Calculated properties

rev-vdW-DF2//r2SCAN+rVV10 run on H-terminated Si(100)-(2×1), one H per dimer atom, etch step H2O2(g) → H2O (near the surface, with no covalent bond to it) + O (on the site's own Ge and its neighbour Si), with the surface's Ge-Si (the named bond) parted (the first reaction of H2O2 near the Ge-Si dimer bond of (*Si)2(*SiH)GeH; Ge in place of the reacting Si atom), lateral cell area of 1.18 nm² (remark: not checked against measurements) finished: energy of adsorption before the reaction step (negative if bound) = -0.21 eV, reaction energy from the separated reactants to the product = -4.43 eV